First-principles data

Formula, Symmetry, System, Method, Calculated band gap [eV]
KCoNiIn9, P-6m2, -, r²SCAN+rVV10, 0.00
Ga2InAsSb2, P3m1, -, r²SCAN+D4, 0.00
B2NP, R3m, "(11-20)-oriented surface, 8.6-Å-thick slab", HSE06@PBE, 1.19
B2TaNbO8, I-4m2, -, HSEsol, 4.50